First-principles data

O-site N with added F close to the a-Al2O3/a-InGaZnO4 interface (6.5 Å into the amorphous InGaZnO4 from interface 1) was studied in hybrid DFT (HSE06) (remark: one site in one model; this method missed its lab check), where its isotropic N-14 hyperfine coupling of the atom with the most spin (charge state +1) equals 34.2 MHz.

Within DFT (r2SCAN), interstitial O in amorphous In2O3 (charge -2, as an oxide ion, with O bonded to In at 2.15 Å, In at 2.17 Å, In at 2.24 Å, In at 2.26 Å) (remark: a learned potential made the glass) is found to have a highest harmonic wavenumber of the defect's atoms, with the host held of 504 cm-1 and a Bader charge of that O of -1.30 e.

Within PBE0-D3(BJ)//ωB97X-D3(BJ), the reaction CCl2BrI(g) + e⁻ → CCl2I⁺(g) + Br(g) + 2e⁻ is found to have a thermochemical threshold energy at 0 K of 9.95 eV.

an N dangling bond (backed by two Si) with Se in place of the N near the interface of SiO2 on Si3N4 (6.0 Å into the amorphous Si3N4 from interface 2) was studied in DFT (r2SCAN) (remark: one site in one model; shallow levels aren't counted), where its stable charge with the Fermi level at the VBM of amorphous Si3N4 equals 1 e and its stable charge with the Fermi level at the CBM of amorphous Si3N4 equals 0.00 e.

Within HSE06 on r²SCAN+rVV10 geometries, vacancy-compensated B-doped Pca2₁ HfO2, B on 12.5% of cation sites and vacancies on 3.12% of O sites (stress-free, one quasi-random Hf28B4O62 cell) (remark: not checked against measurements) is found to have a calculated band gap (counting any defect levels) of 5.48 eV.

the gas-phase reaction Al(nPr)Cl2 → AlHCl2 + propene was studied in ωB97M(2)//PBE0-D3(BJ) (remark: the same calculation in ωB97M-V missed its lab check), where its activation enthalpy at 298 K (one step) equals 140.4 kJ/mol.

NbCl5 adsorbed on silanol-terminated α-quartz SiO2(0001), 9.7 geminal Si–OH nm⁻² (coverage 0.70 per nm², intact) was studied in r²SCAN+rVV10, where its shortest bond from adsorbate Nb to surface O equals 2.32 Å, its shortest hydrogen bond (O-H···Cl, from the surface's H to the acceptor) equals 2.19 Å and its largest change in Nb-Cl bond length on adsorption equals 0.072 Å.

Within r²SCAN+rVV10//rev-vdW-DF2, the H-loss step C2H4* → CH2CH* + H* on the ScSi(010) slab (Sc/Si-terminated, bulk cell edges c < a < b) (remark: not checked against measurements) is found to have a reaction energy (each species adsorbed separately) of 0.12 eV.

Al(hfac)(CH3)2 adsorbed on Al-terminated θ-CuAl2(001) (hfac: hexafluoroacetylacetonate) was studied in detailed balance with unit sticking on rev-vdW-DF2 (remark: this method missed its lab check on binding energies), where its log10 of the desorption rate constant in s⁻¹ (200 °C) equals -6.1, its log10 of the desorption rate constant in s⁻¹ (300 °C) equals -1.5 and its log10 of the desorption rate constant in s⁻¹ (400 °C) equals 1.7.

Within RPBE//r²SCAN+rVV10, an inhibitor layer of trimethylamine (bound by NMe3 → C3H8N* + ½ H2) on clean (0001) surface of ruthenium (1.57 nm² cell) (remark: r2SCAN+rVV10 missed its lab check on layers' densities and losses) is found to have a saturation coverage (until sites run out or further molecules gain over 1.1 eV less than the first) of 2.5 molecules per nm².

gaseous Ge(SiH3) (name: (silyl)germanium) was studied in ωB97M-V//ωB97X-D3(BJ), where its ground-state spin multiplicity equals 2.

Within DFT (r2SCAN), a Ga atom (bonded to 4 O; 3.91 Å from the defect) at an O vacancy holding two H (charge 0; as two H on metals; the missing O was bonded to 2 In and 1 Ga; nearest metals Ga at 1.7 Å, In at 2.0 Å, In at 2.4 Å, Ga at 3.3 Å and Zn at 3.8 Å) in amorphous InGaZnO4 of low density (4.75 g/cm³) (remark: such values missed their lab check; a learned potential made the glass) is found to have a quadrupole coupling C_Q of ⁷¹Ga of 21.6 MHz and a field-gradient asymmetry η of 0.87.

Within hybrid DFT (HSE06), a vacancy–adatom pair (V_Mo with an adjacent H adatom) in isolated single-layer 2H-MoSe2 (remark: not checked against measurements) is found to have a formation energy when neutral (from H2 gas and bcc Mo) of 6.24 eV.

Within HSE06 ΔSCF on r²SCAN+rVV10 geometries, an F atom (bonded to C, and to Hf of the surface) of intact adsorbed hexafluorobutadiene on hydroxylated m-HfO2(-111) with terminal and bridging OH coverages of 2.3 and 2.3 nm⁻² (coverage 0.76 per nm²) (remark: its lab check passed, but had no case like this; a bond of the surface opens) is found to have a core-level F 1s binding energy (from the vacuum level of the adsorbate-free surface, calibrated to one measured line) of 693.55 eV.

Within B2GP-PLYP-D3(BJ)//ωB97X-D3(BJ), the gas-phase dissociative ionization e⁻ + AlH3(OMe2) → AlH3⁺ + Me2O + 2 e⁻ (remark: not checked against measurements) is found to have a thermochemical threshold energy at 0 K of 11.29 eV.

the reaction PtOF(g) + e⁻ → PtO⁺(g) + F(g) + 2e⁻ was studied in CCSD(T)//ωB97X-D3(BJ) (remark: not checked against measurements; a ground state's spin is unsure), where its thermochemical threshold energy at 0 K equals 13.70 eV.

CH3C(CH)NC(CH3)(O)O adsorbed on Cu(111) was studied in rev-vdW-DF2, where its shortest bond from adsorbate C to surface Cu equals 2.00 Å, its shortest bond from adsorbate N to surface Cu equals 1.95 Å, its shortest bond from adsorbate O to surface Cu equals 1.99 Å, its longest C-C bond length within the adsorbate equals 1.52 Å, its longest C-N bond length within the adsorbate equals 1.47 Å and its longest C-O bond length within the adsorbate equals 1.43 Å.

Within optB88-vdW//rev-vdW-DF2, the reaction cyclo[CCCHCHCH]* → CCHCHCHC* on Si-terminated ZrSi2(021) (axes c < a < b) (remark: the same calculation in rev-vdW-DF2 missed its lab check; the saddle has no imaginary mode on a rigid slab) is found to have an activation barrier from the adsorbed reactant of 1.07 eV.

gaseous NiCl2(AsH3) was studied in PBE0-D3(BJ), where its dipole moment equals 4.66 D, its HOMO energy equals -7.80 eV, its calculated HOMO-LUMO gap equals 4.26 eV, its zero-point energy equals 69.8 kJ/mol, its standard entropy at 298 K equals 401 J/(mol K) and its harmonic wavenumber of the strongest infrared band equals 463 cm-1.

A Cl atom (bonded to Si; accepting an H bond from N) of intact adsorbed SiH2Cl2 on a-Si3N4 with 4.3 NH2/nm² and 4.3 NH/nm² (coverage 0.86 per nm²) was studied in r²SCAN ΔSCF on r²SCAN+rVV10 geometries (remark: not checked against measurements; one small patch, and a learned potential made the glass; the surface is metastable, as it has a lower form), where its core-level Cl 2p3/2 binding-energy shift (relative to Cl bonded to Si in gaseous SiH2Cl2) equals -3.93 eV, its initial-state part of the Cl 2p3/2 shift (relative to Cl bonded to Si in gaseous SiH2Cl2) equals -2.53 eV and its final-state (screening) part of the Cl 2p3/2 shift (relative to Cl bonded to Si in gaseous SiH2Cl2) equals -1.40 eV.

A Cl-for-N substitution (Cl(N)) in wurtzite aluminum nitride (neutral, Cl relaxed off the site, averaged over directions) was studied in r²SCAN + T-matrix and Boltzmann transport (remark: this method missed its lab check; the change in the bonds probably reaches beyond the atoms calculated; rough, as it's largely extrapolated to long waves), where its lattice thermal conductivity at 300 K (1e21 defects/cm³) equals 27.6 W/(m K).

the gas-phase oxidative addition Ru(cod)(CO)2 + H2 → RuH2(cod)(CO)2 (cod: 1,5-cyclooctadiene) was studied in transition-state theory with Eckart tunneling on ωB97M-V//ωB97X-D3(BJ) (remark: this method missed its lab check on rates; in ωB97M-V at 300 °C it's limited by collisions, so only an upper bound; overstated, as the saddle lies below the reactants; may be far slower at low pressure), where its log10 of the rate constant in cm³ molecule⁻¹ s⁻¹ (100 °C, high-pressure limit) equals -8.8, its log10 of the rate constant in cm³ molecule⁻¹ s⁻¹ (200 °C, high-pressure limit) equals -8.8, its log10 of the rate constant in cm³ molecule⁻¹ s⁻¹ (300 °C, high-pressure limit) equals -8.7 and its log10 of the rate constant in cm³ molecule⁻¹ s⁻¹ (400 °C, high-pressure limit) equals -8.7.

gaseous [MoMe5]2 was studied in ωB97M-V//PBE0-D3(BJ) (remark: spin-contaminated; a ground state's spin is unsure), where its energy of the triplet relative to the singlet equals 0.0 kJ/mol.

the gas-phase dissociation CoCl2(OMe2)⁻ (in loosely held pieces) → CoCl2⁻ + Me2O was studied in ωB97M-V//ωB97X-D3(BJ) (remark: not checked against measurements), where its dissociation energy at 0 K equals 0.23 eV.

Within transition-state theory on RPBE//r²SCAN+rVV10, the reaction SiH2Cl2(g) + H* → SiH2Cl* + HCl(g) (exchange with a surface group; the two bonds swap partners) at a surface Ge atom on H-covered Ge(111) (1.25 nm² cell) (remark: not checked against measurements) is found to have a log10 of the rate of crossing the barrier in s⁻¹ (from the gas at 1 Torr, per free site, 300 °C) of -18.8, a log10 of the rate of crossing the barrier in s⁻¹ (from the gas at 1 Torr, per free site, 400 °C) of -15.6 and a log10 of the rate of crossing the barrier in s⁻¹ (from the gas at 1 Torr, per free site, 500 °C) of -13.3.

a freestanding (112)-oriented tetragonal ZrO2 (P42/nmc) thin film with a thickness of 8 cation layers (indexed on a 3.6 × 3.6 × 5.2 Å cell, with 3 × (O replaced by NH) on each face per 37 Å² cell) was studied in r²SCAN+rVV10 (remark: not checked against measurements), where its mean bond length of N bound to 4 cations (inside the film) equals 2.17 Å and its mean Bader charge of N bound to 4 cations (inside the film) equals -1.68 e.

Within ωB97M-V/SMD//B3LYP-D4, the transformation of Si(CH3)3(OSi(OH)3) into Si(CH3)3(OC(O)(CH3)) by aqueous CH3COOH with release of Si(OH)4 (undissociated molecules at 1 mol/L in pure water, no explicit solvent) (remark: checked against only a few measurements) is found to have a Gibbs energy of reaction at 25 °C of 16.6 kJ/mol and an electronic energy of reaction of 20.2 kJ/mol.

Within RPBE//r²SCAN+rVV10, the reaction ZnCl2(py)2* + 2 H* (on O) → Zn vacancy holding 2 H + ZnCl2(py)2(g) (py = pyridine) at a top Zn atom (originally bonded to 3 O) on clean (10-10) facet of wurtzite-structure ZnO (1.34 nm² cell) (remark: not checked against measurements; a state may be metastable) is found to have a desorption energy of the etch product of 0.74 eV.

an isolated pair of neutral Si and Tl atoms (lowest electronic state found, relative to the separate atoms) was studied in scalar-relativistic r²SCAN (remark: not checked against measurements; lacks spin-orbit coupling, which matters here), where its interaction energy (1.6 Å apart) equals 9.741 eV, its interaction energy (1.8 Å apart) equals 3.186 eV, its interaction energy (2 Å apart) equals 0.196 eV, its interaction energy (2.2 Å apart) equals -1.450 eV and its interaction energy (2.4 Å apart) equals -2.138 eV.

the gas-phase dissociative electron attachment e⁻ + AsH(vinyl) → As(vinyl)⁻ + H was studied in B2GP-PLYP-D3(BJ)//ωB97X-D3(BJ) (remark: not checked against measurements), where its thermochemical threshold energy at 0 K equals 1.81 eV.

F interstitial in amorphous Ga2O3 (at a site where it rests at charge -1 as a fluoride ion, with F bonded to Ga at 1.94 Å, Ga at 2.13 Å, Fermi level at the conduction band minimum, against ½F2) was studied in HSE06 (relaxed in HSE06) (remark: a learned potential made the glass; not checked against measurements; one site in one model), where its formation energy (charge -1) equals -3.56 eV.

an isolated pair of neutral Xe and Ir atoms (lowest electronic state found, relative to the separate atoms) was studied in scalar-relativistic MP2 (remark: not checked against measurements; lacks spin-orbit coupling, which matters here), where its interaction energy (1.2 Å apart) equals 140.1 eV, its interaction energy (1.3 Å apart) equals 90.63 eV, its interaction energy (1.4 Å apart) equals 58.29 eV, its interaction energy (1.5 Å apart) equals 37.42 eV, its interaction energy (1.6 Å apart) equals 23.87 eV and its interaction energy (1.8 Å apart) equals 9.370 eV.